First-principles data

Task: estimate the rev-vdW-DF2 result for the band of the O-H stretch of OH bonded to Zr (one mode per cell) at the reacting site after the step Zr-O-H* + HfCl4 → Zr-O-HfCl3* + HCl (earlier: ZrCl4 binds at O-H and loses Cl as HCl, then H2O replaces the grafted group's Cl with OH, releasing HCl (three times)) on hydroxylated (101) face of α-cristobalite SiO2 with 4.9 OH nm⁻² present as single silanols (cell covering 1.6 square nanometres) (remark: such values missed their lab check in r2SCAN+rVV10; the product may have lower forms).
Answer: harmonic wavenumber 3720 cm-1

Q: What does r2SCAN+rVV10 give for a gain peak (mostly the O-C stretch of CH3 bonded to O) in the infrared difference spectrum (after less before, reacting groups only, field normal to the surface, 20 cm-1 line width) of the step Si-H* + Hf(MeCp)2Me(OMe) → Si-Hf(MeCp)2(OMe)* + CH4 on Si(100)-(2×1):H with one H bonded to each Si of every dimer (cell covering 1.2 square nanometres) (remark: the product may have lower forms)?
A: The harmonic wavenumber is 1169 cm-1.

Q: What does RPBE at r2SCAN's lattice give for a pair made of substitutional phosphorus on the silicon site and substitutional titanium on the silicon site in β-trisilicon tetranitride (charge -2, C1 symmetry, local vibrational mode: the only one found about its light atoms, mostly of atoms other than the defect's P, in a phonon gap) (remark: its lab check passed, but had no case like this)?
A: The harmonic wavenumber is 786 cm-1.

Task: estimate the rev-vdW-DF2 result for the band of the up-and-down vibration of H bonded to three Mo (mixed with the in-plane vibration of H bonded to three Mo; one mode per cell) at the reacting site after the step OMe* → H2C=O* + H* (earlier: OMe is adsorbed alone) on uncovered (110) face of molybdenum (cell covering 1.1 square nanometres) (remark: such values missed their lab check in r2SCAN+rVV10; the product may have lower forms).
Answer: harmonic wavenumber 1118 cm-1

Q: What does PBEsol at r2SCAN's lattice give for a pair made of substitutional boron on the magnesium site and substitutional sodium on the magnesium site in B1 magnesium monoxide (charge -1, Cs symmetry, local vibrational mode: the highest of 3) (remark: its lab check passed, but had no case like this)?
A: The harmonic wavenumber is 833 cm-1.

Q: What does rev-vdW-DF2 give for the band of the skeletal bend at N bonded to two C and two Ru (mixed with the skeletal bend at Ru bonded to N and 9 Ru; the 3rd highest in wavenumber of 3 such; one mode per cell) at the reacting site before the step NMe2* → MeN=CH2* + H* (earlier: NMe2 is adsorbed alone) on uncovered (0001) face of ruthenium (cell covering 1.0 square nanometres) (remark: such values missed their lab check in r2SCAN+rVV10)?
A: The harmonic wavenumber is 293 cm-1.

Task: estimate the rev-vdW-DF2 result for the band of the bend of OH bonded to two Hf (the lower in wavenumber of 2 such; 2 modes per cell) at the reacting site before the step O-H* + MoF6 → O-MoF5* + HF on hydroxyl-terminated monoclinic HfO2(-111) with 2.3 terminal and 2.3 bridged OH per nm² (cell covering 1.3 square nanometres) (remark: such values missed their lab check in r2SCAN+rVV10; other bonds also changed, which the equation doesn't show).
Answer: harmonic wavenumber (intensity-weighted mean) 939 cm-1

Q: What does r2SCAN give for a pair made of substitutional nitrogen on the oxygen site and an oxygen vacancy defect in rhombohedral lanthanum aluminium oxide (charge +3, C1 symmetry, further mode above the host's phonon bands: the 2nd highest of 3, largest on an O with 2 Al and 3 La as neighbours)?
A: The harmonic wavenumber is 846 cm-1.

Task: estimate the PBEsol result for the band of the antisymmetric Ga-C stretch of CH3 bonded to Ga (one mode per cell) at the reacting site after the step GaMe3 → GaMe2* + Me* on uncovered (111) face of iridium (cell covering 1.0 square nanometres) (remark: such values missed their lab check in r2SCAN+rVV10; the product may have lower forms).
Answer: harmonic wavenumber 528 cm-1